formula	space group	case	theory	remark	result
Cd<sub>4</sub>MgS<sub>2</sub>Se<sub>4</sub>Zn	Cm	-	HSE06	-	MgZn<sub>5</sub>S<sub>2</sub>Se<sub>4</sub>–MgCd<sub>5</sub>S<sub>2</sub>Se<sub>4</sub> mixing energy (Cm endmembers as reference) 3.638 meV atom⁻¹
ZrRh2Cu	Fm-3m	neutral Zr-on-Cu antisite, 32-atom cell, from the pure elements	HSE06	doubtful: it includes the strain energy of another functional's geometry	E<sub>form</sub> -2.37 eV
Be<sub>2</sub>MgS<sub>3</sub>	Cc	(0 1 0) surface plane, 10.9 Å slab	PBEsol	-	theoretical VBM–CBM gap 3.20 eV
Cu<sub>2</sub>TeY<sub>2</sub>	P-6m2	Mn<sub>Cu</sub> (site 2 of 2), 25% Mn-doped	r2SCAN	doubtful	net magnetic moment of the simulation cell (spin only) 3.246 μ_B
Au<sub>2</sub>CuIn	I-4m2	-	r2SCAN	-	lattice parameter along the a axis 4.025 Å; cell parameter along the c axis 8.355 Å
W3Mo3Al2	Pmm2	In substituting for Al (site 1 of 2), 1 in 8	SG4	doubtful: it includes the strain energy of another functional's geometry	ΔE<sub>sub</sub> 1.66 eV
ZrMo2N3	P63/mcm	neutral N vacancy, 36-atom cell, from the pure elements	SCAN+rVV10	doubtful: it includes the strain energy of another functional's geometry	E<sub>form</sub> 2.97 eV
CLi<sub>2</sub>N<sub>2</sub>	I4/mmm	(1 0 0) surface plane, 3.7 Å slab	LDA	-	ionization energy 5.19 eV
C<sub>7</sub>Hf<sub>3</sub>Nb<sub>3</sub>Ti	Cm	Va<sub>C</sub>[0] (site 4 of 7), supercell of 42 atoms	r2SCAN+SOC	-	mean density of states in a window of roughly ±0.4 eV centred on E<sub>F</sub> 0.254 states/eV per atom
Ag<sub>5</sub>Ba<sub>6</sub>Ga	C2/m	Zn<sub>Ag</sub> (site 3 of 3), 1 of 10 replaced	PBEsol	-	ΔE<sub>sub</sub> 0.15 eV
Ir<sub>4</sub>RuSc<sub>6</sub>	Immm	-	r2SCAN+SOC	-	average volume per atom 17.8 Å³/atom
NiSi<sub>2</sub>Zr	Cmcm	-	HISS	-	mean density of states in a window of roughly ±0.2 eV centred on E<sub>F</sub> 0.148 states/eV per atom